First-principles data

PBE0-D3(BJ) gives the gas-phase reaction ZnCl(NEtMe) → ZnCl(NHMe) + C2H4 (remark: not checked against measurements) an enthalpy change of the reaction at 298 K of 97.2 kJ/mol and a reaction entropy at 298 K and 1 bar of 166 J/(mol K).
r2SCAN-D4//ωB97X-D3(BJ) gives O⁻ production by DEA to gas-phase FNO with NF as the neutral fragment (remark: not checked against measurements) a minimum energy thermochemically required for the reaction at 0 K of 4.26 eV.
r2SCAN+rVV10//rev-vdW-DF2 gives Rh(111) slab with adsorbed atomic F (remark: the same calculation in rev-vdW-DF2 missed its lab check on binding energies; the slab's lower magnetic state isn't used) an adsorption free energy in the harmonic approximation at 200 °C and 10 Pa of -2.77 eV, an adsorption free energy in the harmonic approximation at 300 °C and 10 Pa of -2.57 eV and an adsorption free energy in the harmonic approximation at 400 °C and 10 Pa of -2.37 eV.
r2SCAN+rVV10 gives AlN (wurtzite, P6_3mc) ((0001) film, εxx = εyy = -3%) an effective CN of Al of 4.0, a mean Al bond length of 1.860 Å, an effective CN of N of 4.0 and a mean N bond length of 1.860 Å.
r2SCAN with semicore states predicts that an O atom (bonded to 3 Zn at 1.89 to 1.93 Å) in amorphous indium-zinc oxide (1:5 In:Zn) (no defects, quench #1) (remark: such values missed their lab check; a learned potential made the glass) has a ¹⁷O QCC (C_Q) of 2.96 MHz.
r2SCAN+rVV10 gives a slab model of the orthorhombic Pca21 HfO2 (011) surface (free-standing, 8 cation layers) (P ∥ c, 3 HF(ads) per face, 37 Å² cell) (remark: not checked against measurements) a mean bond length of F bound to 1 cation (at the polarization's positive face) of 2.00 Å, a mean Bader charge of F bound to 1 cation (at the polarization's positive face) of -0.75 e, a mean cation–F bond length for 2-coordinate F on the positively polarized surface of 2.14 Å, an average Bader charge on F atoms bonded to 2 cations at the positively polarized surface of -0.78 e, a mean cation–O bond length for 3-coordinate O on the positively polarized surface of 2.07 Å and an average Bader charge on O atoms bonded to 3 cations at the positively polarized surface of -1.29 e.
binary-encounter-Bethe (BEB) theory on Hartree-Fock orbitals with an ωB97M-V threshold predicts that gaseous Si(NMe2)2(NEtMe) (name: bis(dimethylamido)(ethylmethylamido)silicon) (remark: not checked against measurements) has a σ_ion (total, electron impact, 50 eV) of 27.0 Å², a σ_ion (total, electron impact, 70 eV) of 28.7 Å², a σ_ion (total, electron impact, 100 eV) of 28.0 Å², a σ_ion (total, electron impact, 200 eV) of 22.2 Å², a σ_ion (total, electron impact, 500 eV) of 13.0 Å² and a σ_ion (total, electron impact, 1000 eV) of 7.88 Å².
DD-RSH-CAM gives Cr on Te's site in alpha-TeO2 (space group P41212) (remark: less sure for a partly filled d or f shell; the host's gap may be too wide; this method missed its lab check) a (0/-1) thermodynamic transition level above the valence band edge of 0.85 eV, a (0/-1) thermodynamic transition level below the conduction band edge of 4.08 eV, a (-1/-2) thermodynamic transition level above the valence band edge of 3.09 eV and a (-1/-2) thermodynamic transition level below the conduction band edge of 1.84 eV.
hybrid DFT (HSE06) predicts that missing O atom near the interface of amorphous HfO2 with amorphous In3GaZn2O8 (layer: amorphous HfO2, distance from interface 1: 4.4 Å, bonded atoms: 3 Hf) (remark: one site in one model) has a total spin magnetisation in charge state +1 of 1 μB, a d_min(Hf–Hf) across the vacancy, q = +1 of 3.37 Å and a max. Hirshfeld spin per atom (Hf, q = +1) of 0.31 μB.
ωB97M-V/SMD//B3LYP-D4 gives the aqueous cleavage of the Si-Si bond of SiH-Si across the dimer of a nine-atom cage cut from Si(100) and capped with H (a cluster model of silicon) by F⁻ (3 additional explicit water molecules, 1 M etchant, associative mechanism) (remark: this method missed its lab check) a gas-phase electronic term ΔE‡_gas of the Gibbs energy of activation at 25 °C of -78.2 kJ/mol, a ΔΔG‡_solv (continuum model, 25 °C) of 104.4 kJ/mol, a ΔZPVE term in ΔG‡ (25 °C) of -3.2 kJ/mol, a thermal enthalpy term ΔH‡_therm of the Gibbs energy of activation at 25 °C of -2.2 kJ/mol and a ΔG‡ − ΔH‡ at 25 °C (entropic term, −TΔS‡) of 61.9 kJ/mol.
ωB97M-V//PBE0-D3(BJ) gives the gas-phase reaction Ge(NiPr2)4 → Ge(NHiPr)(NiPr2)3 + propene (remark: not checked against measurements) an enthalpy change of the reaction at 298 K of 17.1 kJ/mol, a reaction free energy at 298 K and 1 bar of -51 kJ/mol, a reaction free energy at 500 K and 1 bar of -96 kJ/mol and a reaction free energy at 700 K and 1 bar of -140 kJ/mol.
PBE0-D3(BJ) on r2SCAN+rVV10 geometries gives the reaction Si-N + NH3 → Si-NH2 + H-N of one molecule with one Si-N bond in silicon-rich amorphous SiN:H containing 13 at.% hydrogen (modeled as Si52N56H16) (single site chosen for low TS energy: bond length 1.78 Å, attacked Si bound to 3 N and 1 Si, leaving N bound to 3 Si, Si–N–Si angles of 103° and 113° to the reacting bond) (remark: the glass is a bond-switching model) a calculated Eg(Γ) before the molecule arrives of 3.99 eV, a calculated Γ-point band gap of the supercell in the pre-reaction complex of 3.95 eV, a calculated Eg (Γ point, TS) of 3.95 eV and a calculated supercell band gap at Γ in the product state of 3.95 eV.
transition-state theory on r2SCAN-D4//PBE0-D3(BJ) gives the gas-phase reaction Al(dmap)3 + H2O → Al(OH)(dmap)2 + Hdmap (dmap: 1-dimethylamino-2-propoxo) (remark: not checked against measurements; the barrier from the reactants' complex may be much higher) a log10 of the reaction frequency per molecule (s⁻¹) in 100 Pa of co-reactant at 200 °C of -0.4, a log10 of the reaction frequency per molecule (s⁻¹) in 100 Pa of co-reactant at 300 °C of -0.1 and a log10 of the reaction frequency per molecule (s⁻¹) in 100 Pa of co-reactant at 400 °C of 0.2.
harmonic transition-state theory on RPBE//rev-vdW-DF2 predicts that Al(CH3)2Cl* -> Al(CH3)2* + Cl* on γ-TiAl(110) with Al termination (remark: a lower minimum than the products' lies just after the saddle) has a base-10 logarithm of the per-site reverse rate constant in s⁻¹ at 300 °C and unit coverages of 12.4.
r2SCAN+rVV10 with PBEsol's Born charges and ε∞ gives rutile-phase TiO2 in which, per 12 formula units, Ta occupies 4 of the Ti sites and 1 Ti site is left empty (lowest arrangement found, stress-free, space group Pm, the ideal rutile cell's axes a ≤ b, single domain at 0 K and fixed strain) (remark: this method missed its lab check; the rutile cell can't hold a distortion that may lower it; a very soft mode makes the permittivity uncertain along one axis; functionals disagree on whether it's polar; undoped rutile TiO2 comes out much too soft) a min. principal dielectric constant (static) of 109, a principal static dielectric constant ε2 (ε1 ≤ ε2 ≤ ε3) of 345 and a maximum static dielectric eigenvalue ε_max of 530.
LAK gives Ni5Al3 (space group Cmmm) (with the a axis shorter than b) (remark: not checked against measurements) a ρ₀λ product along a (constant mean free path approximation) of 10.2 ×10⁻¹⁶ Ω m², a ρ₀λ product along b (constant mean free path approximation) of 20.3 ×10⁻¹⁶ Ω m², a product of bulk resistivity and electron mean free path for current along c, with constant mean free path of 11.4 ×10⁻¹⁶ Ω m² and a directionally averaged resistivity–mean free path product, constant-λ approximation of 12.8 ×10⁻¹⁶ Ω m².